First-principles data

LAK with a full core hole on r2SCAN geometries gives an O atom (neighbours Zn at 1.91 Å (which has 4 O), Zn at 1.91 Å (4 O), In at 2.05 Å (6 O)) in a-InZnO (In:Zn = 1:3) (defect-free, quenched sample 6, 1 eV broadening, energy scale calibrated to ZnO's measured peak) (remark: not checked against measurements; a learned potential made the glass) a peak cross-section of the O K-edge absorption (1st of 2 peaks) of 0.61 Mb and a peak cross-section of the O K-edge absorption (2nd of 2 peaks) of 0.85 Mb.